{"formula": "Hg2MgZnSe4", "sg": "Fmm2, no. 42", "xc": "TPSSh", "calculated energy gap [eV]": 1.1}
{"formula": "Cs2PbZn2S4", "sg": "C2/m", "case": "+1.6% biaxial strain in the (001) plane, other dimensions held", "xc": "PBEsol", "calculated energy gap [eV]": 1.5}
{"formula": "NpAsS", "sg": "P4/nmm", "case": "+1.5% biaxial strain in the (001) plane", "xc": "LDA", "calculated energy gap [eV]": 0.0}
{"formula": "C7H5Br2NO2", "sg": "P-1", "case": "+2% uniaxial strain along [010], other dimensions held", "xc": "M05-2X", "calculated energy gap [eV]": 6.4}